tetragonal Y3AgZn2 (space group P4/mmm), (101) face, 10.1 Å film / HSE06 / calculated electronic band gap: 0.0 eV
orthorhombic Ti2Ir2SiGe (space group Pmn21) / GGA-PBEsol / calculated electronic band gap: 0.0 eV
orthorhombic VFe2C (space group Pna21) / r²SCAN (remark: doubtful) / calculated electronic band gap: 0.0 eV
In6AsP5 (space group P31m) / r2SCAN+D3(BJ) / calculated electronic band gap: 0.9 eV
monoclinic FeNiSe4 (space group P21/c) / HSE06 / calculated electronic band gap: 0.0 eV
C (space group Fd-3m) / GW (G₀W₀@PBE) / calculated electronic band gap: 5.5 eV; vs measured: band gap 5.47 eV (diamond II)
orthorhombic NbCo2B2 (space group Cmc21), (010) face, 19.0 Å film / BLYP / calculated electronic band gap: 0.0 eV
tetragonal Hf2Pt2GaBi (space group I-42d) / HSE12 / calculated electronic band gap: 1.2 eV
alpha2-trititanium aluminide / MGGAC / calculated electronic band gap: 0.0 eV; vs measured: band gap 0 eV (metallic, no gap)
orthorhombic PbHg4Se5 (space group Imm2), (100) face, 6.6 Å film / HISS / calculated electronic band gap: 1.7 eV
monoclinic K2NaH3Cl6 (space group C2/m) / GGA-PBEsol / calculated electronic band gap: 5.4 eV
triclinic Al2Ga2PAs2Sb (space group P1) / mTASK / calculated electronic band gap: 2.1 eV
trigonal AgAuPdSn (space group P3m1), (11-20) face, 9.2 Å film / HSE06 / calculated electronic band gap: 0.0 eV
monoclinic Ca2AlGeAs (space group P21/m), (010) face, 16.9 Å film / HSE06 / calculated electronic band gap: 1.0 eV
tetragonal Ni2MnGa (space group I4/mmm), (100) face, 5.6 Å film / PBEsol+DMFT / calculated electronic band gap: 0.0 eV; vs measured: bulk Ni2MnGa (phase not stated): band gap 0 eV (metallic, no gap)
ScCoPt2 (space group P4/mmm) / PBEsol+DMFT / calculated electronic band gap: 0.0 eV
Hf2CSb (space group R-3m) / OFR2 / calculated electronic band gap: 0.0 eV
Zr4ZnGaC2 (space group P-6m2) / HSE06 / calculated electronic band gap: 0.0 eV
hexagonal ScAl2 (space group P6/mmm), (11-20) face, 6.7 Å film / r²SCAN / calculated electronic band gap: 0.0 eV; vs measured: bulk ScAl2 (C15 (Cu2Mg type), Fd-3m): band gap 0 eV (a metal, no gap)
tetragonal Cu8Sn (space group I4/mmm), (001) face, 5.6 Å film / HISS / calculated electronic band gap: 0.0 eV
monoclinic Ga5PAs2Sb2 (space group Cm), (010) face, 8.2 Å film / HSE06 / calculated electronic band gap: 1.5 eV
orthorhombic Ti6Ir5 (space group Cmmm) / r²SCAN / calculated electronic band gap: 0.0 eV
tetragonal Ag7Al (space group I4/mmm), (100) face, 4.0 Å film / GGA-PBEsol / calculated electronic band gap: 0.0 eV
monoclinic Sn2Te5 (space group C2/m), (100) face, 11.7 Å film / HISS / calculated electronic band gap: 1.5 eV